Simulation summary

* the reaction Al(N(CH3)2)3* + RuCl2(CO)3* → Al(N(CH3)2)3Cl* + RuCl(CO)3* on Al/Ru-terminated RuAl(110): optB88-vdW//rev-vdW-DF2 (remark: the same calculation in rev-vdW-DF2 missed its lab check; the saddle is only one stage's, and another may be higher; a much lower path may exist; DFT didn't follow the whole path) energy barrier measured from the isolated adsorbed reactants 2.85 eV